AlIn3N2PAs [#1] was studied in HSE06 hybrid DFT, where its volume equals 19 Å³/atom.

ordered Sn0.125Si0.875 [#115] (+0.5% equibiaxial strain in (001)) was studied in r2SCAN meta-GGA, where its lattice constant a equals 3.959 Å, its lattice constant c equals 11.15 Å, its density equals 2.997 g/cm³, its mean distance to the nearest neighbour equals 2.400 Å, its shortest distance from Sn to its first shell of neighbours equals 2.547 Å and its longest distance from Sn to its first shell of neighbours equals 2.547 Å.

SrInAgSe3 [#63] was studied in r2SCAN meta-GGA (remark: without LO-TO splitting), where its highest zone-center phonon equals 184 cm-1.

BaAu [#166] was studied in HSE06 hybrid DFT, where its formation energy equals -0.6 eV/atom.

Nb2Fe [#164] was studied in HSE06 hybrid DFT (remark: doubtful: a missing or small moment may come from starting with too little spin, or none), where its formation energy equals 0.4 eV/atom.

Within WC, AuInO2 [#166] is found to have a density of states within about 0.2 eV of the Fermi level of 0.173 states/eV per atom and a mean Fermi velocity of 1.885 10⁵ m/s.

Within r2SCAN meta-GGA, ordered CaSe0.8Te0.2 [#87] (-3% equibiaxial strain in (001)) is found to have a static dielectric constant of 11.

Within DFT (PBEsol), NaN3 [#140] is found to have a lowest optical phonon at the zone centre (negative if imaginary) of 115.5 cm⁻¹, a mean electronic relative permittivity of 2.854, a long-wavelength refractive index (mean over directions) of 1.689 and a birefringence (extraordinary less ordinary index) of -0.317. Experiment gives NaN3 (R-3m) an electronic permittivity of 2.2, a refractive index of 1.52 (along c) and a size of the birefringence of 0.36 (at 589 nm).

Within DFT-LDA, SrCd3O4 [#221] (using the Cd3HgO4 cell parameters) is found to have a lowest optical phonon at the zone centre (negative if imaginary) of 97.91 cm⁻¹.

Within SevenNet-0 (machine-learned potential), TaZnAl2 [#119] is found to have a shear modulus (Hill average) of 30.03 GPa, a Young's modulus (Hill average) of 83.91 GPa, an elastic constant C11 of 182.1 GPa, an elastic constant C12 of 169.4 GPa, an elastic constant C13 of 82.06 GPa and an elastic constant C33 of 201.4 GPa.

MnHfN2 [#156] was studied in r2SCAN meta-GGA (remark: doubtful: a missing or small moment may come from starting with too little spin, or none), where its formation energy equals -0.9 eV/atom.

Within DFT (PBEsol), Cu3N [Pm-3m] is found to have a lowest optical phonon at the zone centre (negative if imaginary) of 91.50 cm⁻¹.

MgNiO2 [#123] was studied in HSE06 hybrid DFT, where its volume equals 9 Å³/atom.

Ga5N2As3 [R3m] (at 3 GPa) was studied in r2SCAN meta-GGA, where its volume equals 17 Å³/atom.

Au2Ag2In [C2/m] was studied in SevenNet-l3i5 (machine-learned potential), where its bulk modulus equals 97 GPa.

In4AlN5 [R3m] was studied in r2SCAN meta-GGA, where its lattice constant a equals 3.442 Å, its lattice constant c equals 42.52 Å, its density equals 6.352 g/cm³ and its mean distance to the nearest neighbour equals 2.074 Å.